DFT results

When a Si atom (bonded to 2 O at 1.61 to 1.65 Å and 2 C at 1.89 to 2.10 Å; 1.4 Å from the defect's centre; 0.5 Å into the amorphous SiO2 from the interface) at an O vacancy (charge 0; 0.6 Å into the amorphous SiO2 from the interface) in a stack of 4H-SiC(11-20)/SiO2 interface structure is calculated with HSE06 ΔSCF (remark: atoms' shifts narrowly missed their lab check; one small model of the interface; the frozen core made Si's shifts 12% too large in test molecules; includes this model's interface dipole), the Si 2p core-level shift relative to the mean binding energy inside defect-free 4H-SiC is 1.71 eV.
When Pt on Si's site next to a vacancy of Si in diamond cubic Si (Fd-3m) (charge -2, atom: Si with 4 Si at 2.34 to 2.37 Å, 3.8 Å from the defect) is calculated with PBEsol ΔSCF on r²SCAN geometries (remark: such values missed their lab check; one k-point can split like atoms by about 0.3 eV; the frozen core may make Si's shifts 10 to 20% too large), the ΔBE(Si 2p) vs. defect-free bulk is -0.66 eV.
We ran r²SCAN ΔSCF on HSE06 geometries on a Si atom (bonded to 1 H at 1.49 Å and 3 Si at 2.27 to 2.33 Å; 1.2 Å into the Si from the interface) in a stack of SiO2 on Si(001) (model 2) (remark: atoms' shifts narrowly missed their lab check; one small model of the interface; the frozen core made Si's shifts 12% too large in test molecules) and found that its EB − ⟨EB⟩ for Si 2p (average taken inside the Si layer) is 0.00 eV.
When a H interstitial defect in hafnon (hafnium silicate) (charge -1, atom: Si with 1 H at 1.60 Å and 4 O at 1.66 to 1.72 Å, 1.6 Å from the defect) is calculated with HSE06 ΔSCF on r²SCAN geometries (remark: such values missed their lab check; the frozen core may make Si's shifts 10 to 20% too large), the ΔBE(Si 2p) vs. defect-free bulk is -0.66 eV.